Computed values

Crystal; Symmetry; Case; Functional; Remark; Result
YAuSi; P63/mmc; neutral Y vacancy, 24-atom cell, from the pure elements; r²SCAN+D3(BJ)-ATM+SOC; doubtful: it includes the strain energy of another functional's geometry; ΔEf 4.59 eV
La5Pb3Se; P63/mcm; neutral Pb vacancy, 36-atom cell; r2SCAN; -; "avg. 1NN radial relaxation around the defect (+ outward, − inward) 0.019 Å; greatest distance moved by any host atom 0.136 Å"
cubic Ti-Ta-Mo-Rh compound TiTaMoRh; #216; (110) surface plane, film thickness 8.8 Å; HSE06; doubtful: it includes the strain energy of another functional's geometry; surface energy σ 2.87 J m⁻²
chalcopyrite ZnSiAs2; I-42d; Nb substituting for Zn, 10% Nb; r2SCAN; -; "lattice parameter a 5.632 Å; unit cell dimension c 10.94 Å; mean dopant–neighbour distance over the 4 closest atoms 2.515 Å; relative variation of the volume per atom 1.049 %"
hexagonal indium bismuth oxide (InBiO2); #194; -; r2SCAN; -; "lattice parameter a 3.352 Å; unit cell dimension c 13.81 Å; mass per unit volume 8.789 g/cc; average nearest-neighbor distance 2.255 Å; minimum distance between any two atoms 2.214 Å"
TiO; P-62m; Ge substituting for Ti (6-fold site), 1 in 18; PBEsol+DMFT; -; "largest local d moment surviving at long times in the paramagnet 0.079 μB; maximum short-time (τ = 0) d-shell moment 1.468 μB"
trigonal ZrHf2C2N; #164; (10-10) surface plane, film thickness 11.3 Å; r²SCAN+SOC; -; near-Fermi-level density of states (DOS, window half-width ≈ 0.2 eV) 0.306 states/eV per atom
monoclinic potassium silver gold arsenide (K3Ag2AuAs2); #12; -; PET-OMat-S (machine-learned potential); -; E_f -0.41 eV per atom
tetragonal titanium nickel silicide (TiNiSi2); #129; (100) surface plane, film thickness 10.7 Å; HSE06; -; near-Fermi-level density of states (DOS, window half-width ≈ 0.2 eV) 0.432 states/eV per atom
trigonal rubidium sodium tungsten oxide (Rb3NaW2O8); #164; chlorine atom occupying an oxygen lattice site (ClO) (2-fold site), 1/24 substitution; PBEsol; doubtful: differences from other cells or methods may come from unequal k-meshes, smearings or other settings; maximum site-projected spin moment 0.254 μB
rhombohedral thallium manganese tin bromide (Tl2MnSnBr6); #148; -; HSE06; -; E_f -1.05 eV per atom
monoclinic Sr-Ca compound Sr5Ca2; #12; neutral oxygen interstitial (O(i)), 28-site supercell; r2SCAN; -; near-Fermi-level density of states (DOS, window half-width ≈ 0.4 eV) 1.131 states/eV per atom